Relaxed structures from a DFT study of a Si dangling bond (backed by one Ge, one O and one Si) near the interface of HfO2/SiO2 on Si0.5Ge0.5(001) strained to Si

They can include metastable forms and reference structures, such as a clean host or a free molecule. Learned potentials proposed many of the starting structures, and made any amorphous part.

A reaction's end (Ge40H6Hf33NO130Si82, net moment 1 μB), relaxed in r2SCAN:
292
Lattice="10.8885 0 0 0 10.8885 0 1.0953 -0.3708 38.3968" pbc="T T T"
O 2.835 2.755 -0.001
O 8.3 8.13 0.043
Si 9.453 9.274 0.133
Si 4.026 3.864 0.157
Si 1.962 7.055 0.238
Si 4.026 9.439 0.22
Si 1.587 1.742 0.265
Si 7.205 6.969 0.338
Si 7.477 1.809 0.422
Si 9.11 3.619 0.429
Si 0.193 8.109 1.43
Si 2.823 0.095 1.486
Si 5.636 2.752 1.533
Ge 5.592 8.226 1.522
Si 8.468 0.045 1.564
Si 3.018 5.491 1.573
Ge 0.063 2.798 1.67
Si 8.299 5.413 1.671
Si 4.241 1.385 2.9
Si 9.749 6.794 2.928
Ge 1.528 9.521 2.874
Ge 7.003 9.605 2.933
Ge 1.54 4.201 2.971
Ge 4.308 6.844 3.023
Ge 9.739 1.322 3.103
Ge 6.917 4.093 3.053
Si 5.571 0.03 4.332
Si 2.903 2.748 4.295
Si 2.911 8.23 4.343
Si 8.371 8.173 4.284
Si 8.343 2.74 4.408
Si 0.157 5.496 4.398
Ge 0.244 10.841 4.443
Ge 5.624 5.485 4.489
Ge 6.961 1.365 5.75
Ge 1.559 6.855 5.744
Ge 1.599 1.416 5.793
Ge 4.177 4.091 5.791
Si 9.705 4.104 5.776
Ge 7.054 6.88 5.814
Ge 9.659 9.506 5.78
Si 4.258 9.562 5.761
Si 2.937 0.027 7.181
Si 8.337 0.033 7.158
Ge 5.601 2.738 7.183
Si 11.04 2.741 7.168
Si 2.888 5.512 7.176
Si 8.382 5.456 7.186
Si 5.601 8.207 7.171
Ge 11.063 8.17 7.2
Si 9.679 1.376 8.55
Ge 1.537 4.125 8.544
Ge 4.242 1.387 8.631
Ge 6.981 4.124 8.591
Si 4.258 6.833 8.56
Ge 9.689 6.811 8.632
Ge 1.551 9.573 8.59
Ge 7.003 9.553 8.567
Si 10.99 0.005 9.948
Ge 5.654 0.017 10.031
Si 8.328 2.708 9.956
Si 2.918 2.834 9.974
Ge 11.075 5.445 10.042
Si 5.581 5.48 9.97
Si 2.926 8.181 9.958
Si 8.354 8.218 10.003
Ge 1.522 1.401 11.222
Ge 9.623 4.072 11.388
Si 4.261 4.163 11.413
Ge 6.959 6.84 11.361
Ge 1.585 6.861 11.415
Ge 4.266 9.508 11.416
Si 9.68 9.555 11.422
Ge 7.012 1.396 11.475
Si 2.902 0.117 12.62
Ge 11.023 2.65 12.719
Si 5.584 2.784 12.804
Si 2.97 5.545 12.834
Si 8.31 5.5 12.766
Si 11.057 8.207 12.785
Si 8.31 -0.058 12.882
Ge 5.646 8.157 12.919
Ge 1.51 4.107 14.031
Ge 1.59 9.659 14.022
Si 4.224 1.37 14.104
Si 9.691 6.843 14.134
Ge 9.681 1.289 14.248
Ge 6.933 4.159 14.199
Ge 7.02 9.53 14.474
Ge 3.947 6.785 14.721
Si 2.603 2.513 15.353
Si 8.575 2.977 15.439
Si 10.813 5.205 15.363
Si 0.489 0.211 15.508
Si 3.299 8.981 15.517
Si 5.094 10.562 15.489
Si 5.889 5.758 15.631
Si 8.277 7.845 15.76
O 1.527 1.409 15.905
O 9.678 4.102 15.878
N 2.674 6.123 15.996
O 7.079 6.783 16.059
H 2.965 5.211 16.327
H 11.338 5.803 16.578
O 3.103 3.239 16.729
O 7.987 2.283 16.791
H 2.62 6.725 16.812
H 5.34 0.175 16.871
O 11.152 10.306 16.931
O 2.534 8.872 17.003
O 5.338 5.204 17.055
O 8.963 8.045 17.248
Si 1.268 9.424 17.873
Si 2.605 3.347 18.273
Si 7.87 2.653 18.36
O 1.084 3.956 18.355
O 10.021 5.884 18.415
Si 5.354 4.579 18.525
Si 9.825 7.486 18.518
O 11.281 8.204 18.483
O 6.449 3.4 18.557
O 9.26 3.409 18.772
O 2.695 1.881 18.917
O 3.813 4.225 18.939
Si 10.521 4.439 18.975
O 1.891 10.27 19.097
O 7.639 1.321 19.215
O 5.938 5.592 19.648
Si 2.062 0.777 19.896
O 9.063 7.795 19.948
O 11.462 1.337 20.26
O 6.719 10.018 20.321
Si 7.594 0.487 20.585
O 10.771 4.622 20.552
O 9.176 0.201 20.877
Si 6.423 5.171 21.145
O 2.945 0.587 21.227
Si 10.427 1.029 21.438
O 7.871 4.512 21.397
Si 9.241 7.994 21.554
Hf 6.038 8.768 21.657
O 5.32 4.137 21.776
O 7.081 1.214 21.93
O 6.428 6.64 21.856
O 10.411 8.943 21.95
O 3.293 5.744 22.005
Hf 9.755 4.452 22.168
O 4.181 8.217 22.213
O 10.054 2.402 22.289
O 9.357 6.564 22.378
O 7.902 8.556 22.395
O 2.877 3.138 22.514
Si 3.926 4.351 22.535
O 1.586 7.679 22.501
O 11.127 0.281 22.694
Si 3.052 7.172 22.711
O 5.439 10.261 22.903
Hf 3.167 1.029 23.14
O 11.333 4.817 23.481
Hf 0.737 9.224 23.476
O 2.633 9.94 23.632
Hf 7.633 6.629 23.665
Hf 6.611 0.853 23.837
O 4.933 1.951 23.905
O 1.626 1.815 24.101
O 3.883 4.588 24.192
O 6.512 5.002 24.151
Hf 10.472 1.533 24.322
O 8.438 1.965 24.338
O 8.901 4.86 24.282
O 3.394 7.197 24.385
O 5.927 7.613 24.366
Hf 1.882 3.83 24.515
Hf 4.484 9.189 24.459
O 11.505 7.817 25.008
Hf 10.474 6.022 25.077
O 8.781 7.446 25.118
O 10.672 10.584 25.074
O 6.259 10.154 25.212
Hf 7.539 3.598 25.344
Hf 5.083 5.921 25.315
O 3.749 0.34 25.39
O 11.027 3.085 25.6
O 1.424 5.475 25.81
O 6.61 1.672 25.866
Hf 4.578 2.199 26.048
O 2.753 3.011 26.242
O 5.629 4.011 26.265
Hf 2.203 7.314 26.349
O 3.758 8.774 26.363
O 6.741 6.273 26.651
O 3.806 6.022 26.842
O 8.637 9.763 26.85
O 9.826 5.987 26.947
Hf 6.857 -0.244 27.076
Hf 8.338 7.584 27.113
Hf 10.557 10.408 27.128
O 1.487 0.771 27.178
O 8.035 3.754 27.234
O 1.323 9.117 27.204
Hf 3.055 10.475 27.235
O 9.955 1.444 27.352
Hf 0.977 2.712 27.495
O 4.726 0.893 27.681
O 6.526 8.819 27.88
Hf 6.548 4.914 28.219
O 10.015 7.947 28.345
O 1.991 6.904 28.407
O 7.3 1.131 28.513
O 10.424 3.908 28.534
Hf 8.912 2.487 28.702
O 2.273 3.793 28.654
O 4.94 3.671 28.784
Hf 3.422 5.467 28.826
O 8.06 6.173 28.877
Hf 9.99 5.849 29.083
O 5.266 6.387 29.178
O 2.806 9.723 29.199
O 10.654 10.331 29.207
Hf 0.873 8.508 29.31
Hf 5.632 1.879 29.529
O 0.959 1.864 29.672
O 7.334 3.465 29.727
Hf 5.801 8.329 29.712
O 5.448 10.489 29.989
O 3.763 1.508 30.221
O 11.104 6.933 30.442
Hf 2.39 2.967 30.53
O 9.312 1.878 30.599
O 2.946 5.111 30.712
O 7.417 8.204 30.688
Hf 3.646 10.365 30.848
Hf 10.933 0.488 30.915
O 9.567 4.668 31.059
O 4.437 8.469 31.211
O 0.949 9.359 31.218
O 5.879 2.509 31.562
Hf 7.959 3.242 31.718
O 1.979 0.857 31.925
O 1.083 3.689 31.974
Si 10.604 4.503 32.277
Si 7.74 8.4 32.259
O 3.526 3.375 32.401
O 7.103 4.927 32.395
O 9.2 7.837 32.527
Hf 11.192 7.867 32.47
O 9.909 0.092 32.603
O 2.421 7.212 32.583
O 7.49 9.948 32.631
Si 4.861 2.601 32.839
Hf 2.541 5.183 32.784
O 7.83 1.701 32.947
O 11.261 5.811 32.948
O 3.244 9.836 33.021
O 6.527 7.587 33.072
Si 8.433 0.243 33.242
O 4.294 1.114 33.207
Si 2.78 0.474 33.314
O 4.751 5.94 33.262
Hf 4.085 7.949 33.279
O 9.782 3.579 33.37
Si 6.401 5.935 33.409
O 5.464 3.323 34.171
O 11.219 8.724 34.258
O 1.949 0.775 34.628
O 2.464 5.197 34.745
O 7.209 5.838 34.824
O 8.281 0.064 34.865
Si 10.001 3.431 35.033
O 3.444 7.613 35.137
O 11.525 2.876 35.377
O 3.504 2.542 35.644
O 8.8 2.512 35.567
O 9.668 4.915 35.564
O 9.281 7.467 35.564
Si 5.13 2.801 35.698
Si 10.778 8.14 35.689
O 6.209 1.568 35.831
Si 1.975 1.954 35.752
Si 8.515 6.054 35.778
Si 2.466 6.452 35.762
Si 7.822 1.243 35.87
O 11.847 6.981 36.05
O 5.461 3.799 36.948
O 10.834 9.219 36.935
O 1.881 1.254 37.21
O 2.886 5.881 37.227
O 7.908 5.958 37.282
O 8.154 0.782 37.371
H 5.726 9.616 37.374
H 10.681 3.662 37.492
O 3.998 7.951 38.2

A reaction's end (Ge40H6Hf33NO130Si82, net moment 1 μB), relaxed in r2SCAN:
292
Lattice="10.8885 0 0 0 10.8885 0 1.0953 -0.3708 38.3968" pbc="T T T"
O 2.84 2.742 0.015
O 8.304 8.119 0.063
Si 9.456 9.264 0.15
Si 4.029 3.853 0.171
Si 1.964 7.045 0.249
Si 4.028 9.431 0.241
Si 1.588 1.733 0.277
Si 7.479 1.801 0.435
Si 9.111 3.611 0.447
Si 7.206 6.96 0.354
Si 0.196 8.098 1.448
Si 2.823 0.086 1.506
Ge 5.594 8.216 1.542
Si 8.469 0.036 1.579
Si 5.639 2.741 1.552
Si 3.019 5.481 1.587
Ge 0.065 2.788 1.685
Si 8.299 5.403 1.692
Si 4.244 1.375 2.921
Si 9.752 6.784 2.948
Ge 1.531 9.509 2.896
Ge 1.542 4.19 2.988
Ge 4.308 6.833 3.041
Ge 7.007 9.595 2.953
Ge 9.742 1.312 3.119
Ge 6.919 4.082 3.076
Si 2.905 2.739 4.316
Si 8.375 8.164 4.307
Si 5.574 0.018 4.355
Si 8.348 2.727 4.43
Si 0.16 5.484 4.42
Si 2.912 8.217 4.367
Ge 5.624 5.477 4.509
Ge 0.246 10.832 4.463
Ge 1.603 1.404 5.816
Ge 6.969 1.35 5.774
Ge 4.177 4.084 5.813
Si 9.71 4.091 5.802
Ge 1.559 6.841 5.771
Ge 7.056 6.87 5.837
Si 4.262 9.546 5.787
Ge 9.664 9.498 5.803
Si 2.942 0.016 7.204
Si 8.343 0.018 7.188
Ge 5.607 2.732 7.197
Si 11.046 2.727 7.198
Si 8.384 5.444 7.21
Si 2.889 5.498 7.208
Si 5.605 8.193 7.202
Ge 11.063 8.159 7.227
Ge 4.259 1.378 8.645
Si 9.685 1.363 8.581
Ge 1.541 4.109 8.584
Ge 6.983 4.112 8.616
Si 4.262 6.815 8.595
Ge 7.012 9.535 8.599
Ge 1.558 9.559 8.615
Ge 9.688 6.8 8.659
Ge 5.669 0.023 10.047
Si 10.993 -0.016 9.978
Si 8.332 2.702 9.983
Si 2.937 2.811 10.001
Si 5.58 5.453 10.009
Si 2.938 8.176 9.988
Si 8.345 8.185 10.047
Ge 11.073 5.438 10.073
Ge 1.544 1.374 11.243
Ge 9.608 4.077 11.423
Ge 6.959 6.798 11.415
Ge 1.586 6.856 11.44
Ge 4.293 9.517 11.425
Si 9.676 9.532 11.449
Ge 7.024 1.395 11.508
Si 4.279 4.122 11.465
Si 2.921 0.094 12.655
Ge 11.04 2.653 12.704
Si 2.962 5.52 12.85
Si 11.052 8.188 12.815
Si 8.326 -0.06 12.907
Si 5.604 2.749 12.885
Si 8.285 5.455 12.854
Ge 5.662 8.174 12.931
Ge 1.539 4.079 14.046
Ge 1.614 9.615 14.041
Si 4.229 1.326 14.17
Ge 9.75 1.274 14.222
Si 9.68 6.835 14.182
Ge 6.938 4.099 14.35
Ge 4.207 6.879 14.411
Ge 7.025 9.534 14.491
Si 2.638 2.524 15.407
Si 10.837 5.2 15.36
Si 0.541 0.206 15.507
Si 8.674 2.907 15.486
Si 3.265 8.815 15.537
Si 5.053 10.46 15.528
Si 5.848 5.771 15.697
Si 8.259 7.852 15.784
O 1.569 1.401 15.93
O 9.745 4.082 15.921
O 7.063 6.786 16.092
O 3.1 3.367 16.705
O 8.254 2.079 16.831
H 5.291 0.047 16.921
O 11.173 10.273 16.904
O 2.491 8.709 17.016
O 5.158 5.453 17.145
H 1.645 5.836 17.224
O 8.958 8.088 17.261
H 3.264 5.996 17.492
N 2.4 5.63 17.883
Si 1.291 9.43 17.875
O 6.45 3.423 18.023
Si 2.557 3.62 18.239
Si 7.837 2.643 18.289
O 0.869 3.759 18.342
O 10.105 5.918 18.267
Si 5.393 4.545 18.474
Si 9.834 7.503 18.509
O 11.27 8.266 18.557
H 2.201 6.156 18.73
O 2.63 2.061 18.845
O 9.083 3.531 18.829
Si 10.428 4.45 18.942
O 1.98 10.367 18.989
O 3.965 4.092 19.051
O 7.433 1.468 19.293
O 6.159 5.401 19.616
Si 2.082 0.906 19.786
O 9.06 7.719 19.946
O 11.449 1.327 20.209
O 6.702 10.047 20.332
O 10.702 4.743 20.503
Si 7.549 0.534 20.594
O 9.148 0.273 20.782
O 2.95 0.687 21.143
Si 6.456 5.137 21.179
Si 10.42 1.046 21.387
Si 9.253 7.986 21.543
O 7.88 4.498 21.552
Hf 6.037 8.784 21.67
O 5.317 4.143 21.795
O 6.42 6.642 21.812
O 10.414 8.964 21.893
O 7.089 1.218 21.975
O 3.29 5.769 21.977
Hf 9.793 4.469 22.174
O 4.17 8.233 22.156
O 10.075 2.424 22.252
O 9.391 6.583 22.407
O 7.912 8.549 22.378
O 2.865 3.171 22.508
Si 3.917 4.38 22.526
O 1.582 7.696 22.472
O 11.085 0.286 22.66
Si 3.051 7.197 22.689
O 5.423 10.28 22.911
Hf 3.173 1.054 23.06
Hf 0.734 9.243 23.441
O 11.353 4.836 23.48
Hf 7.636 6.63 23.644
O 2.629 9.975 23.585
Hf 6.606 0.856 23.865
O 4.92 1.954 23.909
O 1.634 1.813 24.063
O 3.874 4.624 24.181
O 6.514 5.019 24.156
Hf 10.477 1.541 24.29
O 8.445 1.975 24.34
O 8.913 4.867 24.294
O 5.92 7.63 24.327
O 3.388 7.233 24.362
Hf 1.889 3.827 24.511
Hf 4.466 9.221 24.469
O 11.506 7.839 24.985
Hf 10.473 6.044 25.067
O 8.763 7.453 25.112
O 10.682 10.6 25.06
O 6.261 10.151 25.223
Hf 7.544 3.61 25.337
Hf 5.084 5.944 25.308
O 3.759 0.319 25.407
O 11.04 3.075 25.586
O 1.418 5.486 25.807
O 6.61 1.678 25.871
Hf 4.575 2.199 26.045
O 2.754 3.015 26.235
O 5.623 4.018 26.256
Hf 2.194 7.322 26.343
O 3.756 8.77 26.37
O 6.728 6.291 26.651
O 3.799 6.03 26.832
O 8.643 9.774 26.848
O 9.829 6.008 26.941
Hf 6.861 -0.238 27.086
Hf 8.335 7.592 27.11
Hf 10.563 10.425 27.117
O 1.494 0.779 27.183
O 8.032 3.765 27.231
O 1.319 9.124 27.203
Hf 3.059 10.476 27.245
O 9.96 1.458 27.361
Hf 0.974 2.719 27.489
O 4.727 0.904 27.689
O 6.534 8.827 27.889
Hf 6.541 4.922 28.211
O 1.98 6.909 28.402
O 10.006 7.952 28.356
O 7.302 1.141 28.517
O 10.423 3.921 28.53
O 2.274 3.797 28.649
Hf 8.911 2.502 28.705
O 4.938 3.679 28.782
Hf 3.415 5.476 28.819
O 8.055 6.177 28.871
Hf 9.987 5.861 29.082
O 5.258 6.396 29.174
O 2.804 9.723 29.208
O 10.656 10.341 29.201
Hf 0.866 8.516 29.312
Hf 5.631 1.889 29.529
O 0.956 1.873 29.676
O 7.33 3.475 29.729
Hf 5.801 8.332 29.717
O 5.448 10.491 29.99
O 3.763 1.514 30.226
O 11.101 6.939 30.447
Hf 2.39 2.975 30.528
O 9.309 1.886 30.6
O 2.943 5.118 30.708
O 7.414 8.2 30.699
Hf 10.93 0.495 30.913
Hf 3.649 10.37 30.853
O 9.565 4.672 31.065
O 4.443 8.476 31.221
O 0.938 9.365 31.221
O 5.878 2.517 31.567
Hf 7.957 3.249 31.72
O 1.976 0.862 31.929
O 1.085 3.696 31.975
Si 10.605 4.508 32.282
Si 7.739 8.406 32.268
O 3.527 3.385 32.402
O 7.105 4.933 32.407
O 9.199 7.845 32.538
Hf 11.19 7.873 32.476
O 9.909 0.1 32.605
O 2.421 7.219 32.588
O 7.49 9.955 32.634
Si 4.86 2.607 32.843
Hf 2.541 5.19 32.784
O 7.831 1.71 32.952
O 11.261 5.817 32.952
O 3.241 9.842 33.026
O 6.529 7.595 33.088
Si 8.434 0.25 33.245
O 4.29 1.121 33.21
Si 2.776 0.48 33.317
O 4.752 5.947 33.268
Hf 4.084 7.955 33.287
O 9.788 3.583 33.379
Si 6.402 5.941 33.421
O 5.461 3.325 34.181
O 11.218 8.722 34.27
O 1.949 0.779 34.634
O 2.465 5.199 34.747
O 7.207 5.84 34.837
O 8.284 0.068 34.869
Si 10.005 3.433 35.042
O 3.444 7.615 35.146
O 11.528 2.879 35.392
O 8.805 2.513 35.576
O 9.669 4.916 35.576
O 9.281 7.466 35.58
O 3.506 2.542 35.658
Si 5.132 2.799 35.707
Si 10.78 8.137 35.701
O 6.213 1.568 35.837
Si 1.976 1.954 35.763
Si 8.515 6.053 35.792
Si 2.468 6.451 35.768
Si 7.826 1.243 35.877
O 11.848 6.977 36.059
O 5.463 3.791 36.963
O 10.836 9.211 36.952
O 1.884 1.251 37.221
O 2.89 5.879 37.233
O 7.91 5.953 37.297
O 8.157 0.781 37.38
H 5.73 9.61 37.396
H 10.681 3.658 37.51
O 4.001 7.943 38.219

A reaction's end (Ge40H6Hf33NO130Si82, net moment 1 μB), relaxed in r2SCAN:
292
Lattice="10.8885 0 0 0 10.8885 0 1.0953 -0.3708 38.3968" pbc="T T T"
O 2.866 2.73 0.002
O 8.333 8.105 0.054
Si 9.477 9.258 0.142
Si 4.05 3.847 0.162
Si 1.988 7.041 0.239
Si 4.057 9.421 0.226
Si 1.611 1.725 0.269
Si 7.229 6.952 0.349
Si 7.501 1.794 0.426
Si 9.137 3.602 0.435
Si 0.224 8.095 1.437
Si 2.851 0.076 1.492
Si 5.665 2.737 1.542
Ge 5.622 8.212 1.534
Si 8.493 0.03 1.569
Si 3.043 5.474 1.574
Ge 0.091 2.781 1.677
Si 8.328 5.395 1.681
Si 4.275 1.364 2.907
Si 9.785 6.774 2.933
Ge 1.562 9.5 2.885
Ge 7.037 9.586 2.944
Ge 1.573 4.182 2.975
Ge 4.335 6.823 3.026
Ge 9.77 1.301 3.108
Ge 6.95 4.072 3.066
Si 5.607 0.009 4.345
Si 2.938 2.731 4.301
Si 8.41 8.155 4.292
Si 8.38 2.716 4.423
Si 0.192 5.474 4.406
Si 2.945 8.207 4.357
Ge 5.653 5.469 4.495
Ge 0.278 10.822 4.452
Ge 7.001 1.339 5.765
Ge 1.639 1.395 5.796
Ge 4.213 4.072 5.798
Si 9.75 4.078 5.79
Ge 1.592 6.829 5.757
Ge 7.092 6.857 5.814
Si 4.301 9.534 5.773
Ge 9.698 9.486 5.792
Si 2.98 0.009 7.181
Si 8.381 0.008 7.185
Ge 5.641 2.721 7.191
Si 11.084 2.708 7.188
Si 8.417 5.431 7.188
Si 2.926 5.488 7.194
Ge 0.207 8.144 7.216
Si 5.656 8.183 7.188
Si 9.729 1.343 8.581
Ge 4.291 1.364 8.632
Ge 1.585 4.092 8.563
Ge 7.031 4.096 8.599
Si 4.314 6.801 8.568
Ge 9.705 6.792 8.639
Ge 7.055 9.527 8.599
Ge 1.592 9.56 8.582
Si 2.987 8.183 9.934
Si 11.026 -0.059 9.983
Ge 5.704 0.011 10.048
Si 8.374 2.684 9.981
Si 2.977 2.798 9.997
Si 5.632 5.441 9.988
Ge 11.091 5.418 10.037
Si 8.409 8.195 10.068
Ge 1.571 1.354 11.22
Ge 1.652 6.826 11.33
Si 4.359 4.09 11.443
Ge 9.645 4.063 11.421
Ge 6.994 6.8 11.391
Ge 4.319 9.505 11.415
Ge 7.089 1.351 11.509
Si 9.792 9.457 11.494
Si 2.959 0.104 12.643
Ge 11.06 2.604 12.694
Si 3.006 5.496 12.776
Si 8.303 5.457 12.833
Si 8.402 -0.107 12.918
Si 5.675 2.728 12.902
Ge 5.684 8.157 12.917
Si 0.411 7.946 13.088
Ge 1.55 4.079 13.949
H 1.339 7.004 13.913
Ge 1.65 9.694 14.073
Si 4.256 1.333 14.176
Ge 9.737 1.292 14.263
Si 9.619 6.78 14.254
Ge 6.979 4.136 14.352
Ge 4.171 6.9 14.365
Ge 7.041 9.525 14.475
Si 2.622 2.55 15.371
Si 10.948 5.217 15.356
Si 0.544 0.236 15.539
Si 8.736 2.994 15.527
Si 5.089 10.469 15.538
Si 3.283 8.847 15.56
Si 5.789 5.782 15.671
Si 8.193 7.825 15.806
O 1.544 1.461 15.946
O 9.904 4.064 15.992
O 6.96 6.814 16.153
H 2.145 5.629 16.388
N 1.195 5.965 16.38
O 3.053 3.346 16.73
H 5.376 0.074 16.916
O 8.184 2.217 16.854
O 11.214 10.306 16.949
O 5.056 5.398 17.077
O 2.529 8.742 17.05
H 1.012 6.561 17.166
O 8.896 8.072 17.283
Si 1.288 9.387 17.895
O 6.483 3.573 18.234
Si 2.591 3.337 18.288
O 10.03 5.901 18.328
Si 7.86 2.729 18.353
O 1.07 3.915 18.469
Si 5.296 4.64 18.477
Si 9.774 7.494 18.526
O 11.233 8.212 18.504
O 2.699 1.834 18.852
O 9.227 3.467 18.86
O 3.821 4.162 18.99
Si 10.509 4.482 18.993
O 1.921 10.226 19.122
O 7.436 1.512 19.303
O 5.919 5.581 19.64
Si 2.081 0.762 19.879
O 9.017 7.753 19.962
O 0.6 1.333 20.25
O 6.69 10.079 20.319
Si 7.551 0.558 20.588
O 10.728 4.773 20.559
O 9.154 0.288 20.75
Si 6.392 5.202 21.147
O 2.965 0.611 21.218
Si 10.405 1.062 21.392
O 7.839 4.549 21.409
Si 9.212 8.007 21.559
Hf 6.013 8.817 21.651
O 5.298 4.165 21.785
O 6.397 6.679 21.844
O 10.385 8.969 21.909
O 7.106 1.214 21.987
O 3.27 5.773 21.997
O 10.038 2.439 22.243
Hf 9.726 4.483 22.166
O 4.16 8.248 22.215
O 9.336 6.598 22.414
O 7.874 8.589 22.389
O 2.862 3.16 22.513
Si 3.901 4.381 22.534
O 1.562 7.71 22.484
O 11.046 0.296 22.672
Si 3.027 7.2 22.703
O 5.404 10.296 22.912
Hf 3.167 1.051 23.133
O 11.305 4.83 23.48
Hf 0.705 9.249 23.455
O 2.595 9.971 23.622
Hf 7.597 6.655 23.668
Hf 6.595 0.863 23.874
O 4.923 1.977 23.922
O 1.601 1.824 24.069
O 3.851 4.62 24.189
O 6.484 5.026 24.15
Hf 10.447 1.552 24.296
O 8.422 1.998 24.344
O 8.873 4.882 24.284
O 3.36 7.224 24.379
O 5.894 7.633 24.371
Hf 1.858 3.841 24.507
Hf 4.451 9.209 24.459
O 11.477 7.842 24.991
Hf 10.446 6.047 25.066
O 8.747 7.468 25.121
O 10.649 10.611 25.066
O 6.237 10.159 25.225
Hf 7.517 3.622 25.344
Hf 5.056 5.94 25.316
O 3.734 0.35 25.387
O 11.014 3.087 25.593
O 1.395 5.494 25.8
O 6.597 1.683 25.884
Hf 4.561 2.212 26.06
O 2.733 3.02 26.231
O 5.604 4.025 26.26
Hf 2.172 7.329 26.34
O 3.733 8.785 26.362
O 6.719 6.28 26.653
O 3.776 6.037 26.838
O 9.806 6.005 26.941
O 8.619 9.78 26.856
Hf 6.833 -0.237 27.092
Hf 8.315 7.596 27.117
Hf 10.538 10.428 27.121
O 1.473 0.783 27.177
O 8.015 3.766 27.236
O 1.297 9.128 27.2
Hf 3.037 10.483 27.237
O 9.943 1.461 27.362
Hf 0.957 2.723 27.489
O 4.71 0.893 27.684
O 6.514 8.819 27.886
Hf 6.528 4.922 28.221
O 1.962 6.912 28.402
O 9.99 7.954 28.353
O 7.287 1.139 28.523
O 10.409 3.921 28.531
O 2.261 3.8 28.648
Hf 8.896 2.503 28.707
O 4.925 3.668 28.778
Hf 3.395 5.481 28.821
O 8.04 6.18 28.879
Hf 9.972 5.862 29.082
O 5.243 6.391 29.175
O 2.788 9.729 29.197
O 10.639 10.342 29.204
Hf 0.851 8.519 29.309
Hf 5.621 1.887 29.535
O 0.948 1.874 29.674
O 7.319 3.477 29.733
Hf 5.789 8.329 29.718
O 5.434 10.485 29.986
O 3.753 1.51 30.225
O 11.087 6.941 30.444
Hf 2.382 2.974 30.526
O 9.301 1.887 30.6
O 2.932 5.117 30.708
O 7.405 8.202 30.697
Hf 3.631 10.365 30.847
Hf 10.922 0.496 30.913
O 9.558 4.672 31.064
O 4.424 8.47 31.212
O 0.937 9.365 31.217
O 5.872 2.511 31.566
Hf 7.951 3.248 31.723
O 1.97 0.86 31.928
O 1.078 3.693 31.973
Si 10.599 4.505 32.28
Si 7.733 8.406 32.266
O 3.523 3.382 32.399
O 7.099 4.932 32.405
O 9.193 7.846 32.535
Hf 11.185 7.871 32.472
O 9.902 0.097 32.602
O 2.415 7.215 32.586
O 7.482 9.955 32.631
Si 4.854 2.604 32.842
Hf 2.534 5.187 32.784
O 11.255 5.814 32.949
O 7.825 1.707 32.953
O 3.236 9.839 33.021
O 6.522 7.594 33.085
Si 8.428 0.248 33.243
O 4.285 1.119 33.209
Si 2.772 0.476 33.314
O 4.748 5.945 33.268
Hf 4.078 7.953 33.284
O 9.784 3.578 33.375
Si 6.398 5.94 33.42
O 5.463 3.321 34.175
O 11.22 8.719 34.264
O 1.948 0.775 34.633
O 2.462 5.194 34.745
O 7.208 5.841 34.834
O 8.284 0.062 34.866
Si 10.006 3.428 35.039
O 3.44 7.613 35.141
O 11.53 2.874 35.386
O 8.807 2.508 35.574
O 9.671 4.912 35.569
O 9.283 7.464 35.574
O 3.509 2.541 35.651
Si 5.136 2.796 35.702
Si 10.782 8.134 35.696
O 6.216 1.563 35.834
Si 1.98 1.951 35.76
Si 8.518 6.051 35.786
Si 2.467 6.447 35.765
Si 7.829 1.238 35.875
O 11.848 6.972 36.056
O 10.846 9.211 36.943
O 5.475 3.791 36.953
O 1.897 1.247 37.217
O 2.897 5.874 37.226
O 7.92 5.949 37.293
O 8.165 0.774 37.375
H 5.759 9.6 37.381
H 10.708 3.651 37.499
O 4.035 7.929 38.203
